[r2SCAN] FeAl [P4/mmm]: formation energy = -0.20 eV/atom; vs lab value: FeAl (B2, Pm-3m): formation enthalpy = -12.2 kcal/mol